Simulation summary

[DFT (r2SCAN)] polar orthorhombic (Pca21) ZrO2 with Sc on 6.25% of the cation sites and compensating vacancies on 1.56% of the O sites, (111) film at +1% biaxial strain, one quasi-random Zr30Sc2O63 cell, single domain, axis 1 the long one and 3 along the polarization as counted from fluorite (remark: not checked against measurements): effective thin-film piezoelectric coefficient d33,f (substrate-clamped, along the surface normal) = -0.60 pm/V
[transition-state theory on ωB97M-V//r2SCAN+rVV10] Si(100)-(2×1):H with one H per dimer atom, HfCl4 adsorbed, 1.18 nm² surface unit cell, gas-phase pressure of 10 Pa (remark: not checked against measurements): log10(θ) at adsorption-desorption equilibrium for the intact molecule, 250 °C, reactions ignored = -7.5
[LAK on r2SCAN geometries] amorphous indium gallium zinc oxide with an atomic ratio of In:Ga:Zn = 4:1:1, O atom (bonded to 3 In; to 3 In and 1 Zn without the defect; 2.36 Å from the defect) at an O vacancy (charge +2; the missing O was bonded to 3 In and 1 Ga; nearest metals In at 2.2 Å, Ga at 2.2 Å, In at 2.4 Å, In at 2.7 Å and Zn at 3.0 Å) (remark: such values missed their lab check; a learned potential made the glass; includes a lasting rearrangement of the glass): electric quadrupole coupling constant C_Q of the O-17 nucleus = 5.30 MHz
[a collision-limit estimate on CCSD(T)//PBE0-D3(BJ)] gas-phase reaction Zn(dmp)2 → Zn(dmp) + dmp, dmp: 3-dimethylaminopropyl (remark: not checked against measurements): upper limit of log10 k∞ (k∞ in s⁻¹) at 200 °C = -16.1, upper limit of log10 k∞ (k∞ in s⁻¹) at 300 °C = -9.4, upper limit of log10 k∞ (k∞ in s⁻¹) at 400 °C = -4.7
[DFT (r2SCAN)] orthorhombic titanium disilicide (Fddd), Ta substituting for Ti, lattice parameters ordered a < b < c (remark: not checked against measurements): relative formation energy of Ta (most stable site = 0) under extreme Ti-rich conditions, at which a native defect forms at no energy cost = 0.00 eV, relative formation energy of Ta (most stable site = 0) under extreme Si-rich conditions, at which a native defect forms at no energy cost = 0.00 eV, formation energy relative to the most stable Ta site, at the midpoint of the chemical potential range = 0.00 eV
[PBE0-D3(BJ)//ωB97X-D3(BJ)] reaction Zr(NH2)3(g) + e⁻ → Zr(NH2)2⁺(g) + NH2(g) + 2e⁻ (remark: not checked against measurements): reaction threshold energy from thermochemistry at 0 K = 10.37 eV
[DFT (r2SCAN)] amorphous indium gallium zinc oxide with an atomic ratio of In:Ga:Zn = 3:2:1, O atom (bonded to 2 In and 1 Zn; 3.83 Å from the defect) at interstitial H (charge +1; as a hydroxyl; nearest metals Ga at 2.4 Å, Zn at 2.5 Å, Ga at 3.1 Å, In at 3.2 Å and Zn at 3.7 Å) (remark: such values missed their lab check; a learned potential made the glass): electric quadrupole coupling constant C_Q of the O-17 nucleus = 6.13 MHz, EFG asymmetry parameter η = 0.65
[r2SCAN+rVV10] Si3N4(0001) (β phase, NH2: 6.0 nm⁻², NH: 6.0 nm⁻²), surface N atom (bonded to 2 Si, and to Al of the adsorbate; 1.4 Å below the adsorbate-free surface's top heavy atom) beside the adsorbed product of the step N-AlMe2* + NH3 → N-AlMe(NH2)* + CH4 (earlier: AlMe3 monomer binds at N-H and loses Me as CH4), adsorption density 0.67 nm⁻² (remark: the product may have lower forms): d(N–Si) = 1.70 Å, length of the N-Al bond to the adsorbed species = 1.88 Å
[HSE06 on r2SCAN geometries] underdense amorphous InGaZnO4 of density 5.53 g/cm³, In atom (neighbours O at 2.06, 2.09, 2.30, 2.35 and 2.38 Å; H at 1.92 Å; nearest metal Zn at 3.14 Å; 1.92 Å from the defect) at an O vacancy holding two H (charge +2; as one H on metal and a hydroxyl; the missing O was bonded to 2 In and 1 Zn; nearest metals In at 2.1 Å, In at 2.1 Å, Zn at 2.6 Å, Zn at 3.6 Å and Zn at 3.6 Å) (remark: such values missed their lab check, which had only other elements; a learned potential made the glass; the sign means little, as η is near 1): ¹¹⁵In quadrupole coupling C_Q (eQV_zz/h) = 253 MHz, EFG asymmetry parameter η = 0.97
[r2SCAN on HSE06 geometries] bixbyite indium oxide, Na substituting for In, charge -1, spin 1/2, on the In site with 6 O at a mean 2.18 Å, about C1 symmetry, nucleus: O with 3 In at 2.16 to 2.40 Å and 1 Na at 2.48 Å, with the most spin (remark: this charge is never the stable one; in a test radical the isotropic part was over 25% off the all-electron value): ¹⁷O isotropic hyperfine coupling constant = -81.4 MHz, anisotropic part b of the ¹⁷O hyperfine interaction (A∥ = a_iso + 2b) = -107 MHz
[B3LYP-D4/C-PCM] intermediate in the aqueous cleavage of the In-P bond of In(OH)2(H2O)-PH2 (a cluster model of InP) by water, 4 further explicit waters, in pure water, hydrolysis; at this point: with the bond whole and no new group other than water on the metal: indium–phosphorus separation along the bond to the leaving group = 2.789 Å
[LAK on r2SCAN geometries] amorphous indium gallium zinc oxide with an atomic ratio of In:Ga:Zn = 1:1:4, O atom (bonded to 2 Ga and 2 Zn; 2.94 Å from the defect) at an O vacancy (charge +2; the missing O was bonded to 1 Ga and 3 Zn; nearest metals Zn at 2.2 Å, Zn at 2.4 Å, Ga at 2.4 Å, Zn at 2.6 Å and Ga at 3.1 Å) (remark: such values missed their lab check; a learned potential made the glass): electric quadrupole coupling constant C_Q of the O-17 nucleus = 3.22 MHz
[DFT (PBEsol)] 16-formula-unit anatase TiO2 cell containing 1 Mg_Ti and 2 F_O, stress-free C2 structure, lowest-energy arrangement identified, parent anatase axes, a ≤ b (remark: not checked against measurements; includes local shifts around the defects): average Ti polar off-centering along a = 0.008 Å, average Ti polar off-centering along b = 0.008 Å, avg. Ti polar shift ∥ c = 0.000 Å, formal-charge ionic polarization = 2.2 μC cm⁻²
[DFT (r2SCAN)] O vacancy capturing one H in amorphous Ga-Zn-O (Ga:Zn = 5:1), charge -1, H coordinated to Ga at 1.54 Å, nearest-neighbour O of H at 2.28 Å (remark: a learned potential made the glass; this method's wavenumbers just missed their lab check): highest harmonic vibrational frequency of H = 2019 cm⁻¹, Bader charge of the hydrogen atom = -0.41 e
[transition-state theory on optB88-vdW//r2SCAN+rVV10] amorphous SiO2 surface bearing 4.1 OH groups per nm², reaction O-H* + HfCpCl3 → O-Hf(C5H5)Cl2* + HCl (HfCpCl3 = trichloro(cyclopentadienyl)hafnium) at a full inhibitor layer of (dimethylamino)trimethylsilane (bound by SiMe3(NMe2) + H* → SiC3H9* + C2H7N; 2.8 per nm²), less one molecule per cell,, 1.45 nm² surface unit cell, gas-phase pressure of 10 Pa (remark: not checked against measurements; one patch of a glass that a learned potential made; the slab has a lower form; with estimated vibrations): log10 of the net rate per site in s⁻¹ at 150 °C, ignoring competing reactions = 0.5, log10 of the net rate per site in s⁻¹ at 250 °C, ignoring competing reactions = 0.1, log10 of the net rate per site in s⁻¹ at 350 °C, ignoring competing reactions = -0.2
[DFT (r2SCAN)] an extra Ge atom in amorphous InGaZnO4, charge +4, Fermi level at mid-gap, mean over cells' lowest sites (remark: not checked against measurements; a learned potential made the glass): solution energy relative to bulk Ge = -3.68 eV, solution energy referenced to the isolated Ge atom = -7.56 eV
[r2SCAN-D4//ωB97X-D3(BJ)] gaseous Mo(dmae)2, name: bis(2-dimethylaminoethoxo)molybdenum (remark: a ground state's spin is unsure): relative electronic energy of the triplet (quintet = 0) = 0.24 eV
[harmonic transition-state theory on rev-vdW-DF2] reaction Mo((CH3)3CN)2(N(CH3)2)2* + O* → Mo(CH3C(CH2)(CH3)N)((CH3)3CN)(N(CH3)2)2* + OH* on Mo(321) (remark: this method missed its lab check on barriers): log10 of the site-normalized forward rate constant in s⁻¹ at unit coverages, 200 °C = -6.4, log10 of the site-normalized forward rate constant in s⁻¹ at unit coverages, 300 °C = -3.4, log10 of the site-normalized forward rate constant in s⁻¹ at unit coverages, 400 °C = -1.2, log10 kb (s⁻¹ per site, unit coverages) at 300 °C = -6.3
[DFT (r2SCAN)] cubic iridium (Fm-3m), Se substituting for Ir at the unstable stacking fault for 1/6[11-2] slip on (111): QTAIM charge of Se in the site adjacent to the fault plane = 0.12 e, nearest-neighbor distance of Se on the site nearest the fault plane = 2.493 Å, Bader charge of Se far from the fault = 0.14 e, distance between Se and its closest neighboring atom, far from the fault = 2.551 Å, relaxation volume far from the fault = 3.4 Å³
[harmonic transition-state theory on RPBE//rev-vdW-DF2] the reaction C2H5* → CH3* + CH2* on Sc/Si-terminated ScSi(010) (axes c < a < b): decadic logarithm of the forward rate coefficient in s⁻¹ at 200 °C = -7.2, decadic logarithm of the forward rate coefficient in s⁻¹ at 300 °C = -3.5, decadic logarithm of the forward rate coefficient in s⁻¹ at 400 °C = -0.9
[DFT (r2SCAN)] amorphous In-Ga-Zn oxide (In:Ga:Zn = 2:1:1), In atom (bonded to 5 O; 3.26 Å from the defect) at interstitial H (charge -1; as H on metal; nearest metals Ga at 1.6 Å, Zn at 2.4 Å, In at 2.7 Å, In at 3.3 Å and In at 3.3 Å) (remark: not checked against measurements; a learned potential made the glass; usually not the lowest form at this charge; without the cell's charged background, about 0.2 eV higher per unit of positive charge; with the core hole its sign may differ): In 1s binding energy shift without final-state effects, relative to the In average in the defect-free film = -0.30 eV, In 1s binding energy shift in the initial-state approximation, relative to the same atom without the defect = 0.06 eV
[hybrid DFT (HSE06)] 4H-SiC with a nitrided SiO2 dielectric on its polar faces, O atom (bonded to 2 Si at 1.62 to 1.63 Å with an angle of 150°; 4.6 Å into the amorphous SiO2 from the interface at the Si face (0001) of 4H-SiC) in a stack (remark: one small model of the interface): IAO partial charge on O in the ground state = -0.91 e
[DFT (r2SCAN)] polar orthorhombic (Pca21) ZrO2 with Bi on 18.8% of the cation sites and compensating vacancies on 4.69% of the O sites, stress-free, one quasi-random Zr26Bi6O61 cell, lowest unconstrained path found for polarization reversal in 32 formula units (remark: not checked against measurements; a more distorted form of the stress-free polar phase is lower): energy barrier to polarisation reversal, ΔEb = 68.7 meV per formula unit
[PBEsol + a Boltzmann size-effect model] L12 NbRh3, single-crystalline, specularity parameter p = 0, average over crystal orientations (remark: not checked against measurements; its bulk resistivity comes from a calculation that missed its lab check): square-wire resistivity at 295 K and 5 nm linewidth = 26.4 μΩ-cm, square-wire resistivity at 295 K and 10 nm linewidth = 17.3 μΩ-cm, square-wire resistivity at 295 K and 20 nm linewidth = 12.6 μΩ-cm, square-wire resistivity at 295 K and 50 nm linewidth = 9.79 μΩ-cm